Computed values

Q: What does r2SCAN+rVV10 give for C18H20N2Se2 (P-1)?
A: The electrons per atom (filled shells, Se 4p) is 3.8 and the band centre from the valence band top (filled shells, Se 4p) is -2.60 eV.

Q: What does r2SCAN+SOC give for BaSrCu2Se2F2 (P4mm)?
A: The valence spin splitting is 0.00 meV, the conduction spin splitting is 0.00 meV and the conduction spin splitting coefficient α is 0.07 eV Å.

Q: What does DFT-r2SCAN give for Co2TaTi3 (P4/mmm)?
A: The resistivity times mean free path along worst axis is 22.9 ×10⁻¹⁶ Ω m² and the spin polarisation of current is 2 %.

Q: What does DFT-r2SCAN give for Fe6YbGe6 (P6/mmm)?
A: The permittivity at 633 nm (ε1) is 6.0 and the permittivity at 633 nm (ε2) is 22.

Q: What does DFT-r2SCAN give for NbSc3 (Pmm2)?
A: The volume is 22.3 Å³/atom.

Task: estimate the DFT-r2SCAN result for SrEuCN2I2 (Cm).
Answer: electron effective mass 0.82 m_e

Q: What does DFT-r2SCAN give for Mg6ScCa (P-6m2)?
A: The resistivity times mean free path along worst axis is 15.3 ×10⁻¹⁶ Ω m².

Task: estimate the r2SCAN+U result for MnSn(BO3)2 (R-3).
Answer: electrons per atom (filled shells, Mn 3d) 5.1, band centre from the valence band top (filled shells, Mn 3d) -1.96 eV, electrons per atom (filled shells, Sn 5s) 0.7, band centre from the valence band top (filled shells, Sn 5s) -8.38 eV, electrons per atom (filled shells, Sn 5p) 0.9 and band centre from the valence band top (filled shells, Sn 5p) -5.96 eV

Q: What does DFT-HSE06 give for TlNd(SeO4)2 (C2/m) (remark: 4f levels left out)?
A: The theoretical band gap is 5.40 eV.

Q: What does r2SCAN+rVV10 give for Na2PbHf2Te6 (C2/m)?
A: The formation energy is -0.93 eV/atom.

Q: What does DFT-r2SCAN give for NbCoIr (P63/mmc)?
A: The permittivity at 633 nm (ε1) is 15 and the permittivity at 633 nm (ε2) is 35.

Q: What does r2SCAN+SOC give for CaTl2GeCl6 (R-3)?
A: The r2SCAN gap with the coupling is 3.59 eV.

Task: estimate the DFT-r2SCAN result for Cu5O4(PO4)2 (Pc).
Answer: energy above hull 100 meV/atom, cohesive energy 4.38 eV/atom and density 4.61 g/cm³

Q: What does DFT-r2SCAN give for rock salt LuS (Fm-3m)?
A: The reflectance (450 nm) is 46 %, the reflectance (550 nm) is 78 %, the reflectance (633 nm) is 87 % and the reflectance (650 nm) is 88 %.

Task: estimate the DFT-r2SCAN result for PdIr3Y4 (P4/mmm).
Answer: mean Bader basin volume (Y) 14.1 Å³, mean Bader basin volume (Ir) 27.3 Å³ and mean Bader basin volume (Pd) 23.8 Å³

Task: estimate the r2SCAN+rVV10 result for SeF (P1).
Answer: formation energy -1.10 eV/atom

Task: estimate the DFT-r2SCAN result for Ir3CoZr2Si4 (P-4m2).
Answer: electrons per atom (filled shells, Zr 4d) 3.0, band centre from the Fermi level (filled shells, Zr 4d) -2.39 eV, electrons per atom (filled shells, Co 3d) 8.0, band centre from the Fermi level (filled shells, Co 3d) -1.76 eV, electrons per atom (filled shells, Ir 5d) 8.1 and band centre from the Fermi level (filled shells, Ir 5d) -3.69 eV

Task: estimate the r2SCAN+rVV10 result for C18H32N4O4 (P-1).
Answer: bulk over shear modulus 2.00, longitudinal sound speed 3.84 km/s, transverse sound speed 2.10 km/s, mean sound speed 2.34 km/s, Debye temperature 344 K and minimum lattice thermal conductivity 1.1 W/(m K)

Q: What does r2SCAN+rVV10 give for Cl (Cmce)?
A: The electron density of states mass is 4.1 m_e, the effective density of conduction states at 300 K is 2.1e+20 per cm³, the distance to the next conduction band is 0.56 eV, the hole mass is 3.4 m_e, the hole density of states mass is 5.0 m_e and the effective density of valence states at 300 K is 2.8e+20 per cm³.

Task: estimate the DFT-r2SCAN result for Sc4Rh2Cu (R-3m).
Answer: width of hyperbolic range 0.00 eV and mean interband ε2 from 800 to 2500 nm 28

Task: estimate the DFT-r2SCAN result for W2Sc5C7 (Cmmm).
Answer: colour CIELAB (L*) 71, colour CIELAB (a*) -1, colour CIELAB (b*) -2 and colour CIELAB (C*) 2

Task: estimate the r2SCAN+rVV10 result for Y5CTe5 (C2/m).
Answer: band centre from the Fermi level (filled shells, Te 5p) -3.42 eV

Task: estimate the DFT-r2SCAN result for NiZrAs (P63/mmc).
Answer: interband ε2 (3 eV) 11 and interband ε2 (5 eV) 10

Q: What does DFT-r2SCAN give for SnYS (P4/nmm)?
A: The interband ε2 (3 eV) is 13 and the interband ε2 (5 eV) is 6.5.

Task: estimate the r2SCAN+rVV10 result for MgScGaCl6 (P-31c).
Answer: electrons per atom (filled shells, Sc 3d) 1.5, electrons per atom (filled shells, Ga 4s) 2.0, band centre from the valence band top (filled shells, Ga 4s) -2.48 eV, electrons per atom (filled shells, Ga 4p) 0.8, electrons per atom (filled shells, Cl 3p) 5.5 and band centre from the valence band top (filled shells, Cl 3p) -2.81 eV

Q: What does DFT-r2SCAN give for AlCuHf (Imma)?
A: The plasma frequency is 3.96 eV, the rms Fermi velocity is 4.14 ×10⁵ m/s, the resistivity times mean free path is 14.2 ×10⁻¹⁶ Ω m², the lowest plasma frequency is 3.71 eV, the highest plasma frequency is 4.37 eV and the resistivity times mean free path along best axis is 12.1 ×10⁻¹⁶ Ω m².

Task: estimate the r2SCAN+rVV10 result for Pb4As2S6ICl (Pmn21).
Answer: formation energy -0.60 eV/atom

Task: estimate the DFT-r2SCAN result for AgNiLa (Cmcm).
Answer: interband ε2 (3 eV) 9.9 and interband ε2 (5 eV) 6.1

Q: What does DFT-r2SCAN give for Ga6Pt9Ca2 (P6/mmm)?
A: The states at the Fermi level per eV per atom of its element (Ca 3d) is 0.14, the states at the Fermi level per eV per atom of its element (Pt 5d) is 0.25, the states at the Fermi level per eV per atom of its element (Ga 4s) is 0.059 and the states at the Fermi level per eV per atom of its element (Ga 4p) is 0.36.

Q: What does DFT-r2SCAN give for Be23Ti6 (Fm-3m)?
A: The mean Bader charge (Ti) is 1.04 e.

Q: What does r2SCAN+rVV10 shifted to the HSE06 gap give for AuCs3H4 (Imm2)?
A: The theoretical onset above band gap is 0.23 eV, the onset of direct absorption at 10 per μm is 2.95 eV, the direct absorption at 589 nm is 0.00 per μm and the efficiency of an ideal solar cell 0.5 μm thick by direct absorption is 7.1 %.

Task: estimate the DFT-r2SCAN result for ZnAuAg2Mg2Sc2 (P-4m2).
Answer: electrons per atom (filled shells, Sc 3d) 2.2, band centre from the Fermi level (filled shells, Sc 3d) -1.78 eV, electrons per atom (filled shells, Ag 4d) 9.8, band centre from the Fermi level (filled shells, Ag 4d) -5.34 eV, electrons per atom (filled shells, Au 5d) 9.7 and band centre from the Fermi level (filled shells, Au 5d) -5.07 eV